Computed values

We ran DFT (r2SCAN) on a neutral Si-on-Tc antisite in TcSi (P213) (32-atom cell) and found that its average DOS within approximately ±0.4 eV of the Fermi level is 0.598 states/eV per atom.